DFT results

1. cubic intermetallic MoFe₄Rh (No. 216): GGA-PBEsol (remark: doubtful) near-Fermi-level density of states (DOS, window half-width ≈ 0.4 eV) 0.997 states/eV per atom, spin polarization near E_F 12.27 %, largest atomic spin magnetic moment 1.557 μ_B